Q: What does ωB97M-V//ωB97X-D3(BJ) give for the gas-phase dissociation Zr(NH2)(NMe2)⁻ → Zr(NH2)⁻ + NMe2 (remark: not checked against measurements)?
A: The dissociation energy at 0 K is 3.74 eV.

Task: estimate the ωB97M-V//ωB97X-D3(BJ) result for the gas-phase dissociation GeMeI2⁺ → GeI2 + CH3⁺ (remark: not checked against measurements).
Answer: dissociation energy at 0 K 3.93 eV